compound, symmetry, system, method, remark, result
Ag2 Au1 Pt1, #25, "(1 1 0) surface plane, 6.9 Å film", DFT-HSE06, -, density of states within about 0.2 eV of the Fermi level 0.266 states/eV per atom
Fe2 Ir5 Ni2, -, "thin film exposing the (001) face, about 11 Å thick (on the ordered crystal's own axes), with Ru for the outermost Fe", vdW-DF-C09, -, density of states within about 0.2 eV of the Fermi level 1.300 states/eV per atom; spin polarisation near the Fermi level 1.96 %; largest spin moment on one atom 2.305 μB
Co1 Ni2 Si5 V1, #44, "(0 1 0) surface plane, 5.7 Å film", TM, -, density of states within about 0.2 eV of the Fermi level 0.570 states/eV per atom
MnP-type PdSi, -, "(1 1 0) surface plane, 4.4 Å film", DFT-HSE06, doubtful, density of states within about 0.2 eV of the Fermi level 0.288 states/eV per atom
Fe1 Nb1 Ru2, #123, "(1 1 0) surface plane, 4.4 Å film", LDA (VWN), -, density of states within about 0.2 eV of the Fermi level 1.306 states/eV per atom; spin polarisation near the Fermi level 0.23 %; largest spin moment on one atom 2.751 μB
PtPdTe3S, P3m1, "sheet, 2 layers", rev-vdW-DF2, "doubtful: the average over energy may be far from the value at the Fermi level itself, and can even change the other way", density of states within about 0.2 eV of the Fermi level 0.465 states/eV per atom
C1 Co1 La1, #14, "(0 1 0) surface plane, 12.5 Å film", DFT (LDA), -, density of states within about 0.2 eV of the Fermi level 0.529 states/eV per atom
Cu2 Ga1 Pt5, #55, "(1 0 0) surface plane, 13.4 Å film", DFT-HSE06, -, density of states within about 0.2 eV of the Fermi level 0.427 states/eV per atom
Ag3 Ge1 Si2 Y3, #189, "(10-10) surface plane, 12.1 Å film", DFT-r2SCAN, -, density of states within about 0.2 eV of the Fermi level 0.211 states/eV per atom
Fe8Pt, I4/mmm, "(100) surface, 17.1 Å film", DFT-r2SCAN, -, density of states within about 0.2 eV of the Fermi level 0.571 states/eV per atom; spin polarisation near the Fermi level -57.34 %; largest spin moment on one atom 3.131 μB
N2 Nb3, #167, "(10-11) surface plane, 4.3 Å film", DFT-r2SCAN, -, density of states within about 0.2 eV of the Fermi level 0.344 states/eV per atom
Ag2 Zr1, #139, -, TM, -, density of states within about 0.2 eV of the Fermi level 0.556 states/eV per atom; mean Fermi velocity 2.365 10⁵ m/s
ZnInF6, R-3, "(11-20) surface, 5.3 Å film", DFT-HSE06, -, density of states within about 0.2 eV of the Fermi level 0.618 states/eV per atom
NiCo2Ge2, P-6m2, -, DFT-r2SCAN, not the ground state, density of states within about 0.2 eV of the Fermi level 0.584 states/eV per atom; spin polarisation near the Fermi level -34.15 %; largest spin moment on one atom 1.360 μB
Ge2 In3 La3 Ni1, #189, "(10-10) surface plane, 6.5 Å film", DFT-PBEsol, -, density of states within about 0.2 eV of the Fermi level 0.563 states/eV per atom
Cu2 La2 O5, #55, "(1 0 0) surface plane, 10.8 Å film", DFT-PBEsol, -, density of states within about 0.2 eV of the Fermi level 0.387 states/eV per atom